Simulation summary

When a fluorine-for-nitrogen substitution (site 2 of 3) in Nb2MoN3 (P-6m2) (site fraction 1/24) is calculated with TM, the mean density of states in a window of roughly ±0.4 eV centred on E_F is 0.478 states/eV per atom.

We ran HSE06 on a neutral zinc antisite on the platinum site in PtCu3Zn4 (Pmma) (32-atom cell, μ_i = μ_i(pure element)) (remark: doubtful: it includes the strain energy of another functional's geometry) and found that its E_form is 1.37 eV.

We ran mBEEF on a neutral vacant nitrogen site (site 1 of 3) in PbN3Cl (P21/m) (40-atom host supercell) and found that its cell spin magnetic moment is 1 μ_B and its maximum site-projected spin moment is 0.272 μ_B.

We ran r2SCAN on Zr3CoNi2Al3 (P-62m) and found that its E_form is -0.61 eV atom⁻¹.

We ran r²SCAN+D3(BJ) on a 2D sheet of InGaSTe (R3m) (2-layer slab) and found that its electron effective mass is 0.19 m_e.

We ran RS-DDH on an yttrium-for-bismuth substitution (site 2 of 2) in SrBi2O4 (C2/m) (site fraction 1/8) and found that its computed width of the largest electronic gap close to E_F is 4.093 eV and its computed E_LUMO − E_HOMO is 4.093 eV.

When a neutral vacant gallium site in In2GaAlN4 (P-42m) (32-atom cell, μ_i = μ_i(pure element)) is calculated with r2SCAN, the E_form is 7.27 eV.

When a gold-for-silver substitution in Ca2AgIn (Fm-3m) (site fraction 1/8) is calculated with HSE06, the substitution energy is -0.73 eV.